DFT results

Task: estimate the r2SCAN+rVV10 result for wurtzite GaN with Mg on 16.7% of the cation sites and Ti on 16.7% of the cation sites ((0001) film at -2% biaxial strain, one quasi-random Ga32Mg8Ti8N48 cell).
Answer: mass per unit volume 5.287 g cm⁻³, effective polar phonon frequency perpendicular to the c axis 567 cm-1 and effective polar phonon frequency along the c axis 529 cm-1

Task: estimate the r2SCAN+rVV10 result for polar Pca2₁ ZrO$_2$ with cation-site fractions of 3.12% Ba and 6.25% Ta (σ = 0, single SQS configuration, Zr$_{29}$Ta$_2$BaO$_{64}$).
Answer: mass per unit volume 6.322 g cm⁻³ and effective polar-mode frequency 294 cm-1

Task: estimate the r2SCAN+rVV10 result for polar orthorhombic (Pca21) Hf$_{0.5}$Zr$_{0.5}$O$_2$ with Sc on 6.25% of the cation sites and F on 3.12% of the anion sites (σ = 0, single SQS configuration, Hf$_{15}$Zr$_{15}$Sc$_2$O$_{62}$F$_2$).
Answer: mass per unit volume 8.004 g cm⁻³ and effective polar-mode frequency 311 cm-1

Task: estimate the r2SCAN+rVV10 result for Sc,Cl-codoped monoclinic ZrO$_2$ (P21/c) with Sc on 3.12% of cation sites and Cl on 1.56% of anion sites (σ = 0, single SQS configuration, Zr$_{31}$ScO$_{63}$Cl).
Answer: mass per unit volume 5.800 g cm⁻³ and effective polar-mode frequency 343 cm-1

Task: estimate the r2SCAN+rVV10 result for P21/c ZrO$_2$ with 6.25% of the cations replaced by Sc, charge-balanced by O vacancies at 1.56% site concentration (0% biaxial strain relative to the polar phase's (111) plane, lowest-energy orientation for this phase, one Zr$_{30}$Sc$_2$O$_{63}$ SQS cell) (remark: the monoclinic phase is strongly distorted).
Answer: mass per unit volume 5.623 g cm⁻³ and effective polar-mode frequency 272 cm-1

Q: What does PBEsol on rescaled r2SCAN cells give for amorphous Cu60Zr40 (without spin) (remark: not checked against measurements; a learned potential made the glass)?
A: The specific mass is 7.85 g cm⁻³.

Task: estimate the r2SCAN+rVV10 result for polar orthorhombic (Pca21) ZrO$_2$ with Nb on 3.12% of the cation sites and N on 1.56% of the anion sites (σ = 0, single SQS configuration, Zr$_{31}$NbO$_{63}$N).
Answer: mass per unit volume 6.045 g cm⁻³ and effective polar-mode frequency 306 cm-1

Q: What does DFT-PBEsol give for C randomly substituted for Si in titanium disilicide (Fddd, no. 70) (Si-site fraction 18%, overall site fraction 11.9/100) (remark: the lattice partly rebuilt itself on relaxing)?
A: The mass per unit volume is 4.11 g cm⁻³ and the ΔV/V$_0$ vs. the defect-free crystal with equal site count (uncertainty ≥ 0.5 percentage points) is -3.9 %.

Q: What does r2SCAN+rVV10 give for t-phase Hf$_{0.5}$Zr$_{0.5}$O$_2$ (P42/nmc) with 3.12% Ba (cation-site basis) and 1.56% compensating O vacancies (O-site basis) (-3% biaxial strain relative to the polar phase's (001) plane, lowest-energy orientation for this phase, one Zr$_{16}$Hf$_{15}$BaO$_{63}$ SQS cell) (remark: the tetragonal cell is distorted, and is tetragonal only on average)?
A: The mass per unit volume is 8.296 g cm⁻³ and the effective polar-mode frequency is 275 cm-1.

Q: What does rev-vdW-DF2 give for solid Ga(NH3)Cl3 (molecular crystal, space group Pbca, 8 formula units per primitive cell, hypothetical packing copied from the Al analogue)?
A: The volumetric mass density is 2.262 g cm⁻³, the shortest unit-cell edge is 9.849 angstrom, the second-longest unit-cell edge is 9.972 angstrom, the largest of the lattice parameters a, b and c is 11.547 angstrom and the lowest optical phonon frequency at q = 0 is 15 cm-1.

Q: What does DFT-PBEsol give for O randomly substituted for N in zirconium mononitride (Fm$\bar{3}$m, no. 225) (N-site fraction 6%, overall site fraction 2.9/100)?
A: The mass per unit volume is 7.40 g cm⁻³ and the ΔV/V$_0$ vs. the defect-free crystal with equal site count (uncertainty ≥ 0.5 percentage points) is 0.1 %.

Q: What does r2SCAN+rVV10 give for m-phase Hf$_{0.5}$Zr$_{0.5}$O$_2$ with P21/c symmetry (-2% biaxial strain relative to the polar phase's (101) plane, lowest-energy orientation for this phase, one Hf$_{16}$Zr$_{16}$O$_{64}$ SQS cell) (remark: the monoclinic phase is strongly distorted)?
A: The mass per unit volume is 7.932 g cm⁻³ and the effective polar-mode frequency is 267 cm-1.

Task: estimate the r2SCAN+rVV10 result for tetragonal (P42/nmc) ZrO2 with C on 3.12% of the cation sites (stress-free, one quasi-random Zr31CO64 cell).
Answer: mass per unit volume 5.973 g cm⁻³

Q: What does rev-vdW-DF2 give for solid W(C6H6)(CO)3 (molecular crystal, space group P21/m, 2 formula units per primitive cell)?
A: The volumetric mass density is 2.640 g cm⁻³, the unit-cell length along the unique axis is 10.982 angstrom and the lowest optical phonon frequency at q = 0 is 23 cm-1.

Task: estimate the r2SCAN+rVV10 result for monoclinic (P21/c) Hf0.5Zr0.5O2 with Y on 6.25% of the cation sites and compensating vacancies on 1.56% of the O sites (clamped to the polar phase's (001) plane at +3% biaxial strain, in its own lowest orientation, one quasi-random Hf15Zr15Y2O63 cell).
Answer: mass per unit volume 7.615 g cm⁻³ and effective polar-mode frequency 336 cm-1

Task: estimate the r2SCAN+rVV10 result for wurtzite GaN with Mg on 4.17% of the cation sites and Ta on 2.08% of the cation sites (stress-free, one quasi-random Ga45Mg2TaN48 cell).
Answer: mass per unit volume 6.117 g cm⁻³, effective polar phonon frequency perpendicular to the c axis 550 cm-1 and effective polar phonon frequency along the c axis 522 cm-1

Q: What does r2SCAN+rVV10 give for polar orthorhombic (Pca21) ZrO2 with Ga on 6.25% of the cation sites and compensating vacancies on 1.56% of the O sites ((001) film at +2% biaxial strain, one quasi-random Zr30Ga2O63 cell)?
A: The mass per unit volume is 5.808 g cm⁻³ and the effective polar-mode frequency is 267 cm-1.

Task: estimate the rev-vdW-DF2 result for solid Ga(C7H9N)Cl3 (C7H9N has SMILES Cc1cncc(C)c1) (molecular solid crystallizing in P$\bar{1}$, primitive cell containing 2 formula units).
Answer: volumetric mass density 1.750 g cm⁻³ and lowest optical phonon frequency at q = 0 21 cm-1

Task: estimate the r2SCAN+rVV10 result for polar orthorhombic HfO$_2$ (space group 29) with cation-site Mg at 3.12% and compensating O vacancies on 1.56% of the O sublattice (film orientation (111), -3% biaxial strain, Hf$_{31}$MgO$_{63}$ simulation cell, one quasi-random structure).
Answer: mass per unit volume 10.644 g cm⁻³ and effective polar-mode frequency 324 cm-1

Task: estimate the DFT-PBEsol result for randomly distributed Al vacancies in Os-Al compound Os$_2$Al$_3$ (I4/mmm, no. 139) (Al-site fraction 10%, overall site fraction 6.0/100).
Answer: mass per unit volume 11.3 g cm⁻³ and ΔV/V$_0$ vs. the defect-free crystal with equal site count (uncertainty ≥ 0.5 percentage points) -2.6 %

Task: estimate the r2SCAN+rVV10 result for polar orthorhombic (Pca21) HfO2 with Al on 6.25% of the cation sites and compensating vacancies on 1.56% of the O sites ((001) film at -1% biaxial strain, one quasi-random Hf30Al2O63 cell).
Answer: mass per unit volume 10.284 g cm⁻³ and effective polar-mode frequency 298 cm-1

Q: What does r2SCAN+rVV10 give for a-TeO$_2$ (remark: a learned potential made the glass)?
A: The specific mass is 5.61 g cm⁻³.

Task: estimate the r2SCAN+rVV10 result for polar orthorhombic HfO$_2$ whose cation sites are 3.12% Y and 3.12% Sc, with 1.56% of the O sites vacant to compensate (σ = 0, single SQS configuration, Hf$_{30}$YScO$_{63}$).
Answer: mass per unit volume 10.113 g cm⁻³ and effective polar-mode frequency 309 cm-1

Q: What does DFT-r2SCAN give for amorphous Ru72B28 (remark: not checked against measurements; a learned potential made the glass)?
A: The density is 10.73 g/cm³ and the rough bulk modulus is 310 GPa.